First-principles data

At the GGA-PBEsol level, a nanosheet of ordered WSe1.5Te0.5 (+1.5% in-plane uniaxial strain perpendicular to the shortest lattice vector) (remark: doubtful) shows an ionisation energy of 5.24 eV. According to rev-vdW-DF2, a nanosheet of HfSSe has an ionisation energy of 6.00 eV. At the GGA-PBE level, a nanosheet of Zn2NCl (remark: doubtful) shows an ionisation energy of 4.04 eV. According to DFT-LDA, a sheet of Sc2Ge2Se5 (+2% biaxial strain in its plane) has an ionisation energy of 6.05 eV. According to GGA-PBE, a nanosheet of Bi2Te3 has an ionisation energy of 5.30 eV. According to DFT-LDA, a nanosheet of PtSeTe (remark: doubtful) has an ionisation energy of 5.81 eV. At the GGA-PBEsol level, a sheet of HfSn3S8 (+2% biaxial strain in its plane) shows an ionisation energy of 6.86 eV. At the optB88-vdW level, a nanosheet of PbTe shows an ionisation energy of 4.78 eV. According to TPSS, a nanosheet of ordered WS1.5Se0.5 (remark: doubtful) has an ionisation energy of 5.36 eV. At the HSE level, a sheet of GaBCO (remark: doubtful) shows an ionisation energy of 6.85 eV. At the PBEsol+D3(BJ) level, a nanosheet of BiSbTe3 (both in-plane lattice constants changed by +0.8%) shows an ionisation energy of 5.02 eV. At the HSE06@PBE level, a nanosheet of BN (both in-plane lattice constants changed by +1%) shows an ionisation energy of 6.66 eV.